Simulation summary

| compound | case | theory | remark | result |
|---|---|---|---|---|
| hydroxylated monoclinic-phase HfO2(-111) at 2.3 terminal plus 2.3 bridging OH per nm² | reaction O-ZrCl3* + H2O → O-ZrCl2(OH)* + HCl (co-reactant's ligand exchange; following O-H* + ZrCl4 → O-ZrCl3* + HCl; the grafted Zr is bonded to two O and one OH of the surface), periodic cell with a 1.31 nm² cross section | r²SCAN+rVV10 | - | change in outward dipole moment per cell from the pre-reaction to the post-reaction surface (any gaseous product removed) 0.50 e Å |
| otherwise clean Si(001)-2×1, with its top layer of Ge | reaction CH2* → CH* + H* (decomposition of an adsorbed fragment; the group's H moves to a surface Ge atom that is two bonds from its site) bridging the two atoms of one dimer (Ge and Ge), 2.36 nm² cell | r²SCAN+rVV10 | - | change in the supercell dipole moment along the outward surface normal from the pre-reaction surface to the TS -0.10 e Å; Hirshfeld charge on the reacting Ge atom in the transition state 0.03 e; Hirshfeld charge on the reacting C atom in the transition state -0.25 e; Hirshfeld charge on the reacting H atom in the transition state -0.03 e; change in the outward cell dipole on forming the adsorbed products, relative to the surface before the step -0.20 e Å |
| α-cristobalite SiO2(101) with 4.9 single silanols per nm² | reaction O-SiI3* + NH3 → O-SiI2(NH2)* + HI (co-reactant's ligand exchange; following O-H* + SiI4 → O-SiI3* + HI; the grafted Si is bonded to one O of the surface), 1.63 nm² cell | r²SCAN+rVV10 | - | change in outward dipole moment per cell from the pre-reaction to the post-reaction surface (any gaseous product removed) 0.11 e Å |
| hydrogen-passivated Si(100)-2×1 surface with one hydrogen atom on each dimer atom | etch step (*Si)2(*SiH)SnH + H(g) → (*Si)(*SiH)SnH2 + *Si• (H• breaking the Sn-Si back bond, from the Sn side; Sn in place of the reacting Si atom), periodic slab with a lateral area of 1.18 nm² | r²SCAN+rVV10 | - | dipole change Δμ per cell along the outward surface normal (adsorbed-product state minus starting surface) -0.06 e Å |
| β-Si3N4(0001) slab capped with 6.0 NH2/nm² and 6.0 NH/nm² | etch step (*N)2(*NH)Si(CH3) + H2O(g) → (*N)2(*NH)Si(OH) + CH4(g) (H2O replacing CH3), periodic slab with a lateral area of 1.50 nm² | r²SCAN+rVV10 | the saddle may be that of another motion | Δμ_z per cell (TS − initial surface, z pointing out of the surface) -0.75 e Å |